At the DFT-PBEsol level, a neutral native Ti interstitial (Tiᵢ) in Ti₆N [P-31m, trigonal] (cell size N_atoms = 28) shows an electronic DOS in a window of about ±0.4 eV centered on the Fermi energy of 0.972 states/eV per atom. According to DFT-PBEsol, Mg on a lattice site (MgSi) (site 3 of 3) in open-framework Si (Si24) (1/60 substitution) (remark: doubtful) has a total spin moment ms of the cell of 0.500 Bohr magnetons and a largest local magnetic moment (spin contribution) of 0.064 Bohr magnetons. According to DFT-r2SCAN, the (001) surface plane of CaGeO₃ [C2/c, monoclinic] (slab thickness = 8.0 Å) has a valence band maximum below the vacuum level of 5.96 eV. According to DFT-r2SCAN, La2RuPd [Fm-3m] has an electronic DOS in a window of about ±0.4 eV centered on the Fermi energy of 0.545 states/eV per atom.